First-principles data

Na3TlCe2Se6 in C2/m by r2SCAN+rVV10 → density of states at the Fermi level 1.00 per eV per atom
Hf3CoNi2 in P4/mmm by r²SCAN → average Bader volume of Hf 14.2 Å3, average Bader volume of Co 17.4 Å3, average Bader volume of Ni 17.5 Å3
Ba2NdMoO6 in C2/m by HSE06 (remark: 4f levels left out) → calculated minimum direct band gap 1.31 eV
BaCaNiF7 in P21/c by r2SCAN+U shifted to the HSE06 gap → n (λ = 589 nm, E at 21° to a) 1.54, refractive index for 589 nm light polarised parallel to the b-axis 1.61, index of refraction at 589 nm for light polarized 24° from the c-axis 1.66
CaAg2Al in R-3m by r²SCAN → plasma energy ħω_p 6.27 eV, r.m.s. Fermi speed 9.30 ×10⁵ m/s, ρ0 × λ 12.4 ×10⁻¹⁶ Ω m², smallest principal plasma frequency 4.85 eV, largest principal plasma frequency 6.87 eV, ρ × λ (best axis) 10.8 ×10⁻¹⁶ Ω m²
HfCrSb4 in Cm by r²SCAN → average Bader volume of Hf 15.3 Å3, average Bader volume of Cr 13.7 Å3, average Bader volume of Sb 28.8 Å3
CsLa2AgS4 in Cmcm by r2SCAN+rVV10 → ⟨q_Bader⟩(Cs) 0.80 e, ⟨q_Bader⟩(Ag) 0.29 e, ⟨q_Bader⟩(La) 1.91 e, ⟨q_Bader⟩(S) -1.23 e
Ce3TaO6Br3 in P63/m by HSE06 → calculated Eg (one spin channel) 4.40 eV
Y4Mg3Au in P4/mmm by r²SCAN → net magnetic moment μ 0.1 μB per atom
Sr2Cd(BO3)2 in C2/m by HSE06 → calculated energy gap 5.0 eV
K5NbO4Cl2 in Amm2 by r²SCAN → number of electrons in occupied 3p states per Cl atom 5.8, DOS-weighted average of E − E_VBM over occupied Cl 3p states -1.07 eV
PdSnTe3 in P21/m by r2SCAN+rVV10 → number of electrons in occupied 4d states per Pd atom 9.1, mean energy of the filled palladium 4d states measured from the Fermi level -3.99 eV, number of electrons in occupied 5s states per Sn atom 1.8, mean energy of the filled tin 5s states measured from the Fermi level -6.53 eV, number of electrons in occupied 5p states per Sn atom 2.1, number of electrons in occupied 5s states per Te atom 1.8
Nb4BTe5 in C2/m by r²SCAN → wavelength at the reflectance minimum 600 nm, reflectance at the dip 41 %
BaPd2SnAs in I4/mmm by r²SCAN → electric field gradient Vzz at As 10.0 ×10²¹ V/m², EFG asymmetry (As) 0.00, As quadrupolar coupling constant CQ (absolute value) 75.6 MHz, highest nuclear quadrupole resonance frequency of arsenic 37.8 MHz
C3H4N2S in Pbca by r2SCAN+rVV10 → n-type DOS effective mass 2.9 mₑ, conduction-band effective DOS at 300 K 1.2e+20 per cm³, energy difference between the first and second conduction bands 0.00 eV, hole effective mass 5.4 mₑ, valence-band density-of-states effective mass 4.9 mₑ, effective density of states for holes at T = 300 K 2.7e+20 per cm³
PdAg5Au4 in P4/mmm by r²SCAN → calculated energy gap 0.0 eV